Computed values

OsBr₄ (space group Pbca, No. 61), osmium-189 Mössbauer spectra by r2SCAN+rVV10 → Os quadrupole coupling constant 18.60 mm/s, Vzz at the Os nucleus 26.1 ×10²¹ V/m², asymmetry parameter of the electric field gradient at Os 0.44
SrIrGe (space group P-6m2), 193Ir Mössbauer spectrum by DFT (r2SCAN) → Mössbauer quadrupole splitting of iridium 2.08 mm/s, Vzz at the Ir nucleus 13.5 ×10²¹ V/m², asymmetry parameter of the electric field gradient at Ir 0.00
PbPtRb (space group C2/m, No. 12) by DFT (r2SCAN) → Vzz at the Pt nucleus 15.7 ×10²¹ V/m², asymmetry parameter of the electric field gradient at Pt 0.54
IrRu₂ScC (space group P4/mmm, No. 123) by DFT (r2SCAN) → asymmetry parameter of the electric field gradient at Ru 0.32
Tc₂PdTlO₈ (space group P1̄, No. 2) by r2SCAN shifted to the HSE06 gap → refractive index n (λ → ∞) 2.66, electronic dielectric constant 7.20, refractive index at a wavelength of 589 nm 2.62, zero-frequency electronic birefringence Δn(0) 0.898, birefringence (λ = 589 nm) 0.702, direct absorption onset at α = 1 μm⁻¹ 1.40 eV
non-crystalline Cu₅₉Zr₄₁ by DFT (r2SCAN) (remark: a learned potential made the glass; the density missed its lab check) → elastic modulus 70.059 GPa, mean coordination by solid-angle shells 12.070, mean bond length by solid-angle shells 2.841 Å
Au₁₀Pt₂Sr (space group Fmmm, No. 69) by DFT (r2SCAN) → Vzz at the Pt nucleus -17.8 ×10²¹ V/m², asymmetry parameter of the electric field gradient at Pt 0.34
CuSCN (space group Pbca), on the r2SCAN structure by G0W0@HSE06 → computed bandgap 4.48 eV; vs expt.: CuSCN (β, R3m): optical gap = 3.6 eV (p-type, absorption edge at 345 nm, diffuse reflectance)
AuRb₃I₂ (space group Immm, No. 71), gold-197 Mössbauer spectra by r2SCAN+rVV10 → Mössbauer quadrupole splitting of gold 0.12 mm/s, Vzz at the Au nucleus 1.13 ×10²¹ V/m², asymmetry parameter of the electric field gradient at Au 0.19
LiMgPdSn-type AlCoFeTi, p-type conduction by HSE06 + spin-orbit coupling → S (900 K, doping 1e+18 cm⁻³) 703 uV/K, S (900 K, doping 1e+19 cm⁻³) 511 uV/K, S (900 K, doping 1e+20 cm⁻³) 317 uV/K, S (900 K, doping 1e+21 cm⁻³) 152 uV/K
Fe₁₄MnSi (space group Cmmm, No. 65) by r2SCAN + spin-orbit coupling → magnetocrystalline anisotropy constant 0.19 MJ/m³, E_MAE 0.015 meV per magnetic atom, anisotropy field Ba 0.20 T, hardness parameter κ 0.21, BH_max limit 355 kJ/m³
Ir₂La₂Si₂C (space group C2/m, No. 12), iridium-193 Mössbauer spectra by DFT (r2SCAN) → Mössbauer quadrupole splitting of iridium -1.03 mm/s, Vzz at the Ir nucleus -6.23 ×10²¹ V/m², asymmetry parameter of the electric field gradient at Ir 0.68
In₂ZnTe₂Se₂ (space group C2, No. 5) by r2SCAN+rVV10 → Zn RMS displacement per axis at 0 K 0.051 Å, In RMS displacement per axis at 0 K 0.043 Å, Te RMS displacement per axis at 0 K 0.041 Å, Se RMS displacement per axis at 0 K 0.046 Å
PbSe(110)/Rb₂S(110) heterojunction by r2SCAN+rVV10 with HSE06 band edges (remark: this method missed its lab check) → conduction band offset (film relative to the substrate) -1.46 eV
AuAgPt₂ (space group C2/m, No. 12) by DFT (r2SCAN) → size of the Au NMR quadrupolar coupling CQ 95.5 MHz, highest zero-field quadrupole resonance frequency of the Au nuclei 49.7 MHz
PbSb2O6-type CaSb2O6 (space group P-31m), O vacancy by DD-RSH-CAM (remark: further charges may be stable) → double acceptor level (-/2-) below Ec 0.35 eV